DFT results

Compound  Space group  Case  Theory  Result
Fe4CoNi3  I4/mmm  -1.5% uniaxial strain along [001]  DFT (PBEsol)  mean lateral strain ε_lat 0.715 %
TiSiO4  C2/m  -1.5% uniaxial strain along [010]  DFT (PBEsol)  calculated Eg 2.6 eV